Compound; Symmetry; System; Functional; Result
Al1 Ga1 O6 Te1; P42nm, No. 102; (110)-oriented surface, 3 O termination above Ga2Al2Te2O6, from the bulk band edges; HSE06; E_vac − E_VBM 9.29 eV
hafnium zirconium oxide HfZrO4; Pc, No. 7; missing O atom adjacent to F at the O position, ordered mixed crystal; HSE06; "E_b for F_O• + v_O•• → (F_O-v_O)••• (positive if bound) -0.24 eV; E_b for F_O• + v_O• → (F_O-v_O)•• (positive if bound) -0.13 eV; E_b for F_O• + v_O× → (F_O-v_O)• (positive if bound) 0.05 eV; E_b for F_O• + v_O′ → (F_O-v_O)× (positive if bound) 0.22 eV; E_b for F_O′ + v_O′′ → (F_O-v_O)′′′ (positive if bound) 0.80 eV"
Fe0.5Zn0.5Ta2O6; P42/mnm; random alloy; HSE06; theoretical bandgap energy 2.64 eV
Gd2Zn(SO4)2(TeO3)2; P-1; (011) surface, ending in O over half a plane of S2O2, O, O and Gd; r2SCAN; γ_surf 0.60 J m-2